crystal  symmetry  theory  avg. Fermi velocity v_F [10⁵ m/s]
WSeTe  P3m1  optB88-vdW  3.192